DFT (PBEsol) gives Mg2Y3Li (P4/mmm, #123) an elastic constant C33 of 54.52 GPa, an elastic constant C44 of 33.24 GPa, a Poisson's ratio (Hill average) of 0.254, a longitudinal speed of sound in a polycrystal of 4.509 km/s, a transverse speed of sound in a polycrystal of 2.588 km/s and an elastic Debye temperature of 288.8 K.
r2SCAN meta-GGA predicts that YSH (P6_3/mmc, #194) (on the lattice of YSeH) has a mean distance to the nearest neighbour of 2.467 Å and a mean distance from the S site to its 12 nearest neighbours of 2.961 Å.
r2SCAN meta-GGA predicts that Mg4Se7O (R3, #146) has a volume of 21 Å³ per atom.
PET-OMAD-S (machine-learned potential) predicts that VS (Pnma) has a lowest optical phonon at the zone centre (negative if imaginary) of 147.6 cm⁻¹.
TASK predicts that Mg4AuAg2 (R-3m, #166) has a density of states within about 0.2 eV of the Fermi level of 0.224 states/eV per atom.
HSE06 hybrid DFT gives BaMgSe2 (R3m, #160) a calculated band gap of 2.7 eV.
DFT (PBEsol) predicts that TaNbInC (P-6m2, #187) has a bulk modulus of 180 GPa.
DFT (PBEsol) predicts that La4Mg3Ga (R-3m, #166) (+1.5% uniaxial strain along [1-100]) (remark: without LO-TO splitting) has a highest zone-center phonon of 208 cm⁻¹.
SevenNet-l3i5 (machine-learned potential) predicts that ZnCdCu4O6 (Pmm2, #25) has a shear modulus (Hill average) of 30.50 GPa, a Young's modulus (Hill average) of 79.70 GPa, a Poisson's ratio (Hill average) of 0.307, a longitudinal speed of sound in a polycrystal of 4.187 km/s, a transverse speed of sound in a polycrystal of 2.211 km/s and an elastic Debye temperature of 324.1 K.
LAK gives W4AlB (I422, #97) (remark: doubtful: it includes the strain energy of another functional's geometry) an energy of mixing from W2B and W2Al in the I4/mcm structure of 100.9 meV/atom.
PET-OMat-S (machine-learned potential) gives Ba2Rh2Zn (R-3m, #166) a volume of 35 Å³ per atom.
vdW-DF3-opt1 gives As4Se3 (R-3m, #166) (at 1.5 GPa) (remark: without LO-TO splitting) a highest zone-center phonon of 263 cm⁻¹.
r2SCAN meta-GGA gives Zr4TiGa (P4/mmm) a lattice constant a of 3.128 Å, a lattice constant c of 12.80 Å, a density of 6.397 g/cm³, a mean distance to the nearest neighbour of 2.988 Å and a mean distance from Ti to its 12 nearest neighbours of 3.065 Å.
r²SCAN+D4+SOC gives KAgF2 (R-3m) a formation energy of -2.0 eV per atom.
MACE-MPA-0 (machine-learned potential) gives Na2AsInTe4 (P2/m, #10) (remark: without LO-TO splitting) a highest zone-center phonon of 171 cm⁻¹.
r²SCAN+rVV10 predicts that RuAu5 (Cmmm, #65) has a magnetic moment of 0.3 μB per atom.